amorphous indium gallium oxide with an atomic In:Ga ratio of 2:1, O atom (bonded to 4 In; 3.26 Å from the defect) at interstitial H (charge +1; as a hydroxyl; nearest metals In at 2.5 Å, In at 2.6 Å, In at 2.8 Å, Ga at 2.9 Å and In at 3.0 Å) | r2SCAN (remark: such values missed their lab check; a learned potential made the glass; includes a lasting rearrangement of the glass) | ¹⁷O quadrupole coupling constant (C_Q) 1.32 MHz | electric field gradient asymmetry parameter 0.75
initially clean GaAs(110) after adsorption of 11.8 H atoms per nm², removal of one surface atom as GaH2(g), 1.35 nm² surface cell | r²SCAN+rVV10 (remark: not checked against measurements; a rebuilt layer, which a real surface needn't reach; an upper bound) | minimum removal energy over the sites sampled, any ligands coming from the surface 3.75 eV
tetragonal copper dialuminide (I4/mcm), vacancy-assisted Bi migration, on the Al sublattice, in a pair with one Al vacancy | RPBE on r²SCAN geometries (remark: not checked against measurements) | impurity–vacancy binding energy (positive if attractive) 0.68 eV
HfS2 (P-3m1) with P on 5.56% of the S sites (1.7×10²¹ cm⁻³), bulk layered compound, periodic impurities in the neutral charge state, lattice vectors from r2SCAN+rVV10 before doping, SOC off | HSE06 on r²SCAN+rVV10 geometries (remark: not checked against measurements; the valence band edge is ill-defined) | shift of the lowest minority-spin VBM-derived level upon doping -0.281 eV | share of the valence-band-edge spectral weight in its lowest-energy split component (minority spin) 24 % | energy of the second-lowest minority-spin VBM-derived level relative to the undoped VBM -0.114 eV | VBM spectral weight in the second lowest of its split levels (minority spin) 35 % | minority-spin shift upon doping of the 3rd-lowest valence-band-edge sublevel 1.048 eV | percentage spectral weight of the third-lowest split VBM level, minority spin 36 %
TiB2 (P6/mmm), La migration by the vacancy mechanism, on Ti's site, paired with a vacancy of Ti | optB86b-vdW on r²SCAN geometries (remark: not checked against measurements; activation energies built on it missed their lab check) | barrier to migration parallel to the (001) plane 5.71 eV | upper bound on the 3D migration barrier 8.15 eV | energy of the highest solute–vacancy exchange transition state above the lowest-energy solute–vacancy pair 2.27 eV
hydroxylated β-Ga2O3(010), with 5.8 terminal OH and 5.8 bridging OH per nm², S atom (in CH3O3S; bonded to 3 O and C; accepting an H bond from O) of the adsorbed product of the step OH* + MeSO3H → O3SMe* + H2O, coverage 0.73 per nm² | r²SCAN ΔSCF on r²SCAN+rVV10 geometries (remark: its lab check passed, but had no case like this; the product may have lower forms) | EB(S 2p3/2) (adsorbate-free surface E_vac = 0, calibrated to one experimental line) 173.44 eV
cubic silicon (Fd-3m), W interstitial at the vacancy-type Frank partial, Burgers vector 1/3⟨111⟩, line along ⟨110⟩, fault plane (111), core structure: 5/7 ring, with every atom fourfold, one defect per 15.4 Å of line | r2SCAN (remark: this method missed its lab check) | Eb to the dislocation (Eb > 0 attractive), EF − E_VBM = 0.15 eV 1.53 eV | Eb to the dislocation (Eb > 0 attractive), EF − E_VBM = 0.54 eV 1.53 eV
gas-phase insertion MoHCp(CO)3 + SiF2 → Mo(SiHF2)Cp(CO)3 | ωB97X-D3(BJ) | Mo–H bond distance (reacting bond, first reactant) 1.70 Å | Mayer bond order of the first reactant's reacting molybdenum–hydrogen bond 0.72 | q_Hirshfeld(Mo) in the first reactant 0.30 e
cubic S3SeZn4 (P-43m), As replacing S (As_S), ordered alloy | HSE06 | As–Se nearest-neighbour bond length for charge +2 2.43 Å | arsenic displacement from the lattice site in the +2 charge state 0.75 Å | As–Zn nearest-neighbour bond length for charge +1 2.52 Å | arsenic displacement from the lattice site in the +1 charge state 0.01 Å | As–Zn nearest-neighbour bond length for charge 0 2.39 Å | arsenic displacement from the lattice site in the 0 charge state 0.08 Å
formation of IrH2(NH2)(PF3)3 from IrH(PF3)3 and NH3 by gas-phase oxidative addition | ωB97M-V//ωB97X-D3(BJ) | ratio of the Eckart tunneling-corrected to the uncorrected rate constant at 100 °C (highest TS, singlet pathway) 1 | ratio of the Eckart tunneling-corrected to the uncorrected rate constant at 200 °C (highest TS, singlet pathway) 1 | ratio of the Eckart tunneling-corrected to the uncorrected rate constant at 300 °C (highest TS, singlet pathway) 1 | ratio of the Eckart tunneling-corrected to the uncorrected rate constant at 400 °C (highest TS, singlet pathway) 1
Mo on the Al site at the coincidence interface between Al3Sc(111) and N-terminated TaN(0001) in the WC structure, solute coverage 1 atom per 0.87 nm², 1:4 coincidence cell, 0° rotation, TaN strained -1.6% and -1.6% | PBEsol (remark: the same calculation in r2SCAN missed its lab check; an idealized interface, with no sites tried inside the TaN; a lower, rearranged form isn't counted; the conductor would break within itself first; the fracture surfaces are metastable) | Rice-Wang change in work of separation per solute atom, solute on the Al3Sc fracture surface (negative if embrittling) 0.37 eV
zero-bias MIM junction of FE ZrO2(111) (Pca2_1) with Re(0001) on both sides, 6 cation layers thick, hcp Re strained to match the film, abrupt interfaces, single domain, polarization relative to cubic fluorite | RPBE on r²SCAN+rVV10 geometries (remark: the same calculation in r2SCAN+rVV10 missed its lab check; includes any change in the interface's bonding) | change in electron Schottky barrier height on polarization reversal (P away from minus toward the electrode) 0.19 eV
amorphous In-Ga-Zn-O (In:Ga:Zn = 1:1:2), In atom (neighbours O at 2.07, 2.12, 2.15, 2.22, 2.26 and 2.52 Å; nearest metal Zn at 3.12 Å), pristine, quenched model 8 | r²SCAN ΔSCF (remark: not checked against measurements; a learned potential made the glass) | In 3d core-level binding energy shift relative to the In average in the defect-free film -0.04 eV
clean MgO(100) surface, ligand transfer O* + SOF2 → O-SOF* + F*, which hands F to a top Mg atom (originally bonded to 5 O), 1.41 nm² surface cell | rev-vdW-DF2//r²SCAN+rVV10 (remark: not checked against measurements; other bonds change too; the saddle may be that of another motion) | ΔE‡ relative to the adsorbed state 1.40 eV | saddle-point energy relative to the separated reactants -0.12 eV
a free-standing (-111) film of 6 cation layers cut from monoclinic (P21/c) ZrO2, bare, doped with 1 Ca for Zr and 1 O vacancy per 44 Å² cell, dopants in the outermost cation layer | LDA on r²SCAN+rVV10 geometries (remark: the same calculation in r2SCAN+rVV10 missed its lab check) | segregation energy per Ca atom from the film center, negative if favored -2.066 eV per Ca
reaction Ru(CH2CHCH2)2(cod)* → Ru(CH2CHCH2)(cod)* + CH2CHCH2* on Ru(0001) precovered with 1.9 CH2CHCH2 per nm², 1.59 nm² cell, cod: 1,5-cyclooctadiene | harmonic transition-state theory on rev-vdW-DF2 (remark: this method missed its lab check on clean surfaces' barriers; the path may rise further; a lower path may have been missed; any barrier to entering the layer is left out; only an estimate, as no saddle converged; may be too fast, as any rise to the separated fragments isn't counted) | log10(sr) at 300 °C, with sr the reactive sticking coefficient without blocking by the layer 0.0
free-standing (100) slab of polar orthorhombic (Pca21) ZrO2 with 6 cation layers, polar axis c, 1×2 cell, bare, 1 Ta for Zr and 1 N for O per 51 Å² cell, dopants in the second cation layer | one-shot HSE06 on r²SCAN+rVV10 orbitals and geometries (remark: the same calculation in r2SCAN+rVV10 missed its lab check; the doped film is only metastable; the doped film is only metastable with the dopants in the middle) | E_seg (vs. film center, < 0 favorable) -0.144 eV per Ta
amorphous In-Ga-Zn-O (In:Ga:Zn = 5:1:6), O atom (bonded to 1 In and 3 Zn; 3.03 Å from the defect) at an O vacancy holding one H (charge -1; as H on metal; the missing O was bonded to 4 Zn; nearest metals Zn at 1.8 Å, Zn at 1.9 Å, Zn at 2.1 Å, Zn at 2.1 Å and Ga at 3.5 Å) | r2SCAN (remark: not checked against measurements; a learned potential made the glass; it may ionize in a larger cell; metals trap two of the electrons, and in HSE06 such forms are almost never as stable as charge +1; without the cell's charged background, about 0.2 eV higher per unit of positive charge; with the core hole its sign may differ) | O 1s binding energy shift in the initial-state approximation, relative to the O mean in the pristine film 0.06 eV | O 1s binding energy shift without final-state effects, relative to the same atom in the absence of the defect -0.16 eV
the aqueous cleavage of the Sn-O bond of Sn(OH)2F-OSn(OH)3 (a cluster model of SnO2) by HF with H3O⁺, 3 further explicit waters, etchant at 1 mol/L, its parts already together, a path on which the metal first binds the new group | PBE0-D3(BJ)/SMD//B3LYP-D4 (remark: this method missed its lab check; includes the metal's uptake of water; the metal may hold too few waters; forms with a further bridge, which can be much lower, were left out) | Gibbs free energy of the reactant complex relative to the separated reactants at 25 °C -110.1 kJ/mol
cubic molybdenum (Im-3m), substitutional Y dopant (Y_Mo) | r2SCAN | Bader charge on Y 1.23 e | local magnetic moment on Y 0 μ_B | defect relaxation volume 7.6 Å^3 | shortest Y-Mo interatomic distance 2.81 Å
amorphous In-Ga-Zn-O (In:Ga:Zn = 1:3:2), Ga atom (bonded to 4 O; 3.67 Å from the defect) at an O vacancy holding one H (charge +1; as H on metal; the missing O was bonded to 2 Ga and 1 Zn; nearest metals Ga at 1.8 Å, Ga at 1.9 Å, Zn at 2.2 Å, Ga at 2.9 Å and Zn at 3.4 Å) | r2SCAN (remark: not checked against measurements; a learned potential made the glass; without the cell's charged background, about 0.2 eV higher per unit of positive charge; with the core hole its sign may differ) | Ga 1s binding energy shift in the initial-state approximation, relative to the Ga mean in the pristine film 0.17 eV | Ga 1s binding energy shift without final-state effects, relative to the same atom in the absence of the defect 0.08 eV
m-hafnium dioxide, defect pair of Y replacing Hf and Cu at an interstitial site (Y_Hf–Cu_i), charge -1, spin 1/2, about C1 symmetry, nucleus: Hf with 7 O at 2.04 to 2.26 Å, 4.28 Å from the atom with the most spin | PBEsol on HSE06 geometries (remark: hardly checked against measurements for such a metal; this charge is never the stable one; the orbital term is left out, and may be large; the isotropic part lacks core polarization) | Hf-177 isotropic HFCC 45.9 MHz | axial part (A∥ − A_iso)/2 of the ¹⁷⁷Hf hyperfine tensor 1.43 MHz
one V atom on free-standing monolayer 1H-MoTe2 with O in place of one Te of the upper face, at the transition state for passing through | r²SCAN+rVV10 | deformation energy of the sheet 2.76 eV
SiHI2 adsorbed on Si-terminated IrSi(011) (axes b < a < c) precovered with 2.5 CH2CHCH2 per nm², surface cell area 1.57 nm² | rev-vdW-DF2 (remark: the layer rearranges into a higher form than its reference, and a lower one may exist) | nearest surface Ir distance from adsorbate Si 2.29 Å | nearest surface Ir distance from adsorbate H 1.81 Å | nearest surface Si distance from adsorbate I 2.83 Å | maximum I–Si bond distance in the adsorbate 2.66 Å | internal Si-H bond length of the adsorbate 1.67 Å